Calculated properties

r2SCAN run on LiAuSb (F-43m), (111) surface, ending in Li over Sb finished: electron work function = 3.78 eV
r2SCAN with HSE06 band edges run on Ca3In2Si3O12 (Ia-3d), Si vacancy (remark: further charges may be stable) finished: trap level E_t − E_v (4−/3−) = 4.05 eV, trap depth E_c − E_t (4−/3−) = 1.61 eV
r2SCAN with HSE06 band edges run on bixbyite yttria, silver in an interstitial position finished: trap level E_t − E_v (2+/3+) = 0.62 eV, trap depth E_c − E_t (2+/3+) = 5.04 eV, trap level E_t − E_v (+/2+) = 1.03 eV, trap depth E_c − E_t (+/2+) = 4.62 eV
r2SCAN with HSE06 band edges run on Mg2Pt3O8 (C2/m), carbon dopant on an oxygen site, site 4i at 0.1 0 0.36 (remark: further charges may be stable) finished: E_ZPL (hole capture, initial charge -1) = 2.03 eV, Franck–Condon shift for hole capture at charge -1 = 0.52 eV, average phonon energy for hole capture in charge state -1 = 64 meV, Huang–Rhys factor S (lower bound, hole capture, q = -1) = 8.1, classical barrier for nonradiative hole capture in charge state -1 = 1.08 eV, free-to-bound emission peak (radiative hole capture, initial q = -1) = 1.51 eV
r2SCAN+rVV10 run on Cu2CdGeTeSe3(110) surface (Cm), outermost layer a half-occupied layer of Te, subsurface Cu finished: electron work function = 5.41 eV
HSE06 run on m-zirconium dioxide, pair made of hydrogen in an interstitial position and hydrogen in an interstitial position finished: binding energy of the complex ((H_i-H_i)^{2+} from H_i^{+} + H_i^{+}, energy released on pairing) = -0.12 eV, binding energy of the complex ((H_i-H_i)^{0} from H_i^{-} + H_i^{+}, energy released on pairing) = 0.87 eV, binding energy of the complex ((H_i-H_i)^{2-} from H_i^{-} + H_i^{-}, energy released on pairing) = -0.08 eV
r2SCAN run on BaBeF4 (barium tetrafluoroberyllate) (Pnma), (001)-oriented surface, outermost layer F, subsurface F and Ba finished: E_SS − E_V (filled surface states) = 0.35 eV, direction-averaged surface stress (tensile positive) = 0.5 N/m
r2SCAN+rVV10 with HSE06 band edges run on Cs3Pr2PmS6 (C2/m), Pr on Pm's site, in the growth that favours it most finished: defect formation energy E^f for a mid-gap Fermi level = 0.00 eV
PBE0 run on monoclinic hafnia, pair made of a zirconium dopant on a hafnium site and a magnesium dopant on a hafnium site finished: trap level E_t − E_v (2−/0) = 1.69 eV
r2SCAN+rVV10 run on Tb7FeI12(11-20) surface (R-3), outermost layer I, subsurface I (remark: 4f moments left out) finished: sphere-integrated magnetic moment of the topmost iron atoms = 0.59 μ_B
r2SCAN+rVV10 with HSE06 band edges run on Ba3Sr3Sb2N2 (P63/mmc), Pr on Sr's site (remark: 4f levels left out) finished: trap level E_t − E_v (0/+) = 1.22 eV, trap depth E_c − E_t (0/+) = 0.12 eV
HSE06 run on olivine-type sodium tetrachlorozincate(100) surface, outermost layer Na, subsurface 2 Cl, from the bulk band edges finished: E_vac − E_VBM = 7.83 eV
r2SCAN run on monoclinic barium bismuthate(001) surface (C2/m), outermost layer a half-occupied layer of Bi, subsurface 2 O finished: γ_surf = 0.70 J/m2
r2SCAN run on ZrNi4Zn (F-43m), (110) surface, ending in ZrNi2Zn over 2 Ni finished: electron work function = 4.00 eV
r2SCAN with HSE06 band edges run on BaNdGaO4 (P212121), Zr on Nd's site (remark: 4f levels left out) finished: trap level E_t − E_v (−/+) = 4.06 eV, trap depth E_c − E_t (−/+) = 1.41 eV
r2SCAN with HSE06 band edges run on TiSn7O16 (Immm), Mn on Sn's site, site 2c at 0.5 0.5 0, in the growth that favours it most finished: formation energy at the VBM for charge state 0 = 0.39 eV, formation energy at the VBM for charge state -1 = 3.43 eV